Simulation summary

Task: estimate the ωB97X-D3(BJ) result for the transition state of the gas-phase silylation InCl3 + SiH2Cl2 → In(SiHCl2)Cl2 + HCl (singlet path).
Answer: imag. freq. (abs. value) 1214 1/cm, In–H bond length (additional bond between the reactants) 1.99 Å, Mayer bond order of the additional In–H bond between the two reactants 0.14 and net charge of the first reactant fragment from Hirshfeld population analysis -0.05 e

Q: What does ωB97X-D3(BJ) give for the transition state of the gas-phase reaction Ru(C2H5)Cp(CO)2 + Si(OH)(OSiH3)3 → RuCp(OH)(CO)2 + Si(OSiH3)3(CH2CH3) (singlet path; second reactant: a molecular model of a lone silanol; surface modeled: silica)?
A: The imag. freq. (abs. value) is 160 1/cm and the net charge of the first reactant fragment from Hirshfeld population analysis is 0.53 e.

Q: What does ωB97X-D3(BJ) give for the IrCl(CO)3 + SiH4 → Ir(SiH3)(CO)3 + HCl silylation transition state in the gas phase (reaction step 1 of 2 on the singlet potential energy surface)?
A: The imag. freq. (abs. value) is 120 1/cm, the Ir–H bond length (additional bond between the reactants) is 1.80 Å, the Mayer bond order of the additional Ir–H bond between the two reactants is 0.25 and the net charge of the first reactant fragment from Hirshfeld population analysis is -0.01 e.

Task: estimate the ωB97X-D3(BJ) result for the activated complex of the bimolecular gas-phase abstraction in which TaF5 and SiCl3 react to form TaF4 and SiCl3F (on the doublet potential energy surface).
Answer: imag. freq. (abs. value) 139 1/cm, Ta–Si bond length (additional bond between the reactants) 2.78 Å, Mayer bond order of the additional Ta–Si bond between the two reactants 0.41, net charge of the first reactant fragment from Hirshfeld population analysis -0.12 e and total spin population on the atoms of the first reactant 0.46